Computed values

* Ca2TlN (Cmcm, No. 63): r2SCAN meta-GGA ε_2^inter(0.5 eV) 51, ε_2^inter(0.75 eV) 15, ε_2^inter(1 eV) 6.3, ε_2^inter(1.25 eV) 5.5, ε_2^inter(1.5 eV) 8.0, ε_2^inter(2 eV) 8.1
* CaCuSi3 (I4mm, No. 107): r2SCAN meta-GGA ε_2^inter(0.5 eV) 29, ε_2^inter(0.75 eV) 18, ε_2^inter(1 eV) 13, ε_2^inter(1.25 eV) 15, ε_2^inter(1.5 eV) 22, ε_2^inter(2 eV) 23
* Hf8In2C3N3 (P-3m1): r2SCAN meta-GGA ε_2^inter(3 eV) 12, ε_2^inter(5 eV) 7.2
* Y5SbSe5 (C2/m): r²SCAN+rVV10 ε_2^inter(0.5 eV) 6.8, ε_2^inter(0.75 eV) 8.2, ε_2^inter(1 eV) 4.3, ε_2^inter(1.25 eV) 2.5, ε_2^inter(1.5 eV) 1.2, ε_2^inter(2 eV) 0.82
* LaPd2Zn5 (Immm, No. 71): r2SCAN meta-GGA ε_2^inter(0.5 eV) 100, ε_2^inter(0.75 eV) 69, ε_2^inter(1 eV) 51, ε_2^inter(1.25 eV) 36, ε_2^inter(1.5 eV) 30, ε_2^inter(2 eV) 12
* La2AuZn3Ge4 (P-4m2): r2SCAN meta-GGA ε_2^inter(0.5 eV) 30, ε_2^inter(0.75 eV) 34, ε_2^inter(1 eV) 33, ε_2^inter(1.25 eV) 35, ε_2^inter(1.5 eV) 31, ε_2^inter(2 eV) 25
* ZrIrSn (F-43m, No. 216): r2SCAN meta-GGA ε_2^inter(3 eV) 26, ε_2^inter(5 eV) 19
* Nb2V5W4 (P-1, No. 2): r2SCAN meta-GGA ε_2^inter(0.5 eV) 103, ε_2^inter(0.75 eV) 49, ε_2^inter(1 eV) 30, ε_2^inter(1.25 eV) 27, ε_2^inter(1.5 eV) 27, ε_2^inter(2 eV) 25
* LaRh5As2 (Immm): r2SCAN meta-GGA ε_2^inter(0.5 eV) 40, ε_2^inter(0.75 eV) 38, ε_2^inter(1 eV) 39, ε_2^inter(1.25 eV) 40, ε_2^inter(1.5 eV) 33, ε_2^inter(2 eV) 23
* Ag2ZnGeTe4 (I-42m, No. 121): r²SCAN+rVV10 ε_2^inter(0.5 eV) 4.1, ε_2^inter(0.75 eV) 6.8, ε_2^inter(1 eV) 5.5, ε_2^inter(1.25 eV) 5.0, ε_2^inter(1.5 eV) 5.8, ε_2^inter(2 eV) 4.3
* MgHfZrCu (P4mm): r2SCAN meta-GGA ε_2^inter(0.5 eV) 43, ε_2^inter(0.75 eV) 47, ε_2^inter(1 eV) 38, ε_2^inter(1.25 eV) 40, ε_2^inter(1.5 eV) 34, ε_2^inter(2 eV) 25
* Sc4SbTe3 (I4/mmm, No. 139): r²SCAN+rVV10 ε_2^inter(3 eV) 8.2, ε_2^inter(5 eV) 8.2
* Mg3Pt2Cu (Cmmm, No. 65): r2SCAN meta-GGA ε_2^inter(3 eV) 6.8, ε_2^inter(5 eV) 4.2
* YCu2Au4Al (R-3m): r2SCAN meta-GGA ε_2^inter(3 eV) 9.9, ε_2^inter(5 eV) 5.2
* Ir6Zn5Sn (Immm, No. 71): r2SCAN meta-GGA ε_2^inter(3 eV) 12, ε_2^inter(5 eV) 5.5
* ZnInSb2 (I-42d, No. 122): r²SCAN+rVV10 ε_2^inter(0.5 eV) 6.5, ε_2^inter(0.75 eV) 6.0, ε_2^inter(1 eV) 9.2, ε_2^inter(1.25 eV) 8.6, ε_2^inter(1.5 eV) 5.2, ε_2^inter(2 eV) 2.2
* La2ScPd2 (P4/mbm, No. 127): r2SCAN meta-GGA ε_2^inter(0.5 eV) 73, ε_2^inter(0.75 eV) 43, ε_2^inter(1 eV) 40, ε_2^inter(1.25 eV) 33, ε_2^inter(1.5 eV) 23, ε_2^inter(2 eV) 15
* ordered Zr0.25Ti0.75 (Pmmn, No. 59): r2SCAN meta-GGA ε_2^inter(3 eV) 15, ε_2^inter(5 eV) 8.1
* Ca4RhPt (C2/c, No. 15): r2SCAN meta-GGA ε_2^inter(3 eV) 6.8, ε_2^inter(5 eV) 4.6
* ZnAlB (P3m1, No. 156): r2SCAN meta-GGA ε_2^inter(0.5 eV) 56, ε_2^inter(0.75 eV) 90, ε_2^inter(1 eV) 79, ε_2^inter(1.25 eV) 45, ε_2^inter(1.5 eV) 40, ε_2^inter(2 eV) 33
* Li2AgZnF8 (Cmmm, No. 65): r2SCAN meta-GGA ε_2^inter(0.5 eV) 0.14, ε_2^inter(0.75 eV) 2.3, ε_2^inter(1 eV) 1.6, ε_2^inter(1.25 eV) 0.58, ε_2^inter(1.5 eV) 1.1, ε_2^inter(2 eV) 2.9
* BaZnSn3 (I4mm, No. 107): r2SCAN meta-GGA ε_2^inter(0.5 eV) 41, ε_2^inter(0.75 eV) 15, ε_2^inter(1 eV) 11, ε_2^inter(1.25 eV) 10, ε_2^inter(1.5 eV) 18, ε_2^inter(2 eV) 23
* SrAgAuGa2 (Imm2, No. 44): r2SCAN meta-GGA ε_2^inter(0.5 eV) 21, ε_2^inter(0.75 eV) 24, ε_2^inter(1 eV) 31, ε_2^inter(1.25 eV) 24, ε_2^inter(1.5 eV) 26, ε_2^inter(2 eV) 24
* Au4InBi2Sb (I4/mmm, No. 139): r²SCAN+rVV10 ε_2^inter(0.5 eV) 128, ε_2^inter(0.75 eV) 78, ε_2^inter(1 eV) 47, ε_2^inter(1.25 eV) 32, ε_2^inter(1.5 eV) 28, ε_2^inter(2 eV) 18
* Sr2LaYS4 (P2/m, No. 10): r²SCAN+rVV10 ε_2^inter(3 eV) 0.66, ε_2^inter(5 eV) 3.4
* YbPtSb (F-43m): r2SCAN meta-GGA ε_2^inter(3 eV) 16, ε_2^inter(5 eV) 13
* ordered Mg1.5Zn4.5Au (Immm, No. 71): r2SCAN meta-GGA ε_2^inter(3 eV) 11, ε_2^inter(5 eV) 2.6
* TaPd2 (Immm, No. 71): r2SCAN meta-GGA ε_2^inter(3 eV) 19, ε_2^inter(5 eV) 12
* Sr2PdZn2 (Amm2): r2SCAN meta-GGA ε_2^inter(3 eV) 6.7, ε_2^inter(5 eV) 3.5
* FePt2Ag (R-3m, No. 166): r2SCAN meta-GGA ε_2^inter(0.5 eV) 58, ε_2^inter(0.75 eV) 36, ε_2^inter(1 eV) 29, ε_2^inter(1.25 eV) 22, ε_2^inter(1.5 eV) 21, ε_2^inter(2 eV) 16
* MnGaCr4S8 (F-43m): r2SCAN meta-GGA ε_2^inter(0.5 eV) 1.8, ε_2^inter(0.75 eV) 3.5, ε_2^inter(1 eV) 3.1, ε_2^inter(1.25 eV) 0.50, ε_2^inter(1.5 eV) 0.58, ε_2^inter(2 eV) 3.1
* RhPdAl4 (C2/m, No. 12): r2SCAN meta-GGA ε_2^inter(3 eV) 18, ε_2^inter(5 eV) 12